DFT results

crystal & symmetry & theory & cell volume per atom [Å³ per atom] \\
\hline
SrGeOSe2 & P212121 & SevenNet-l3i5+D3(BJ) (machine-learned potential) & 23.8 \\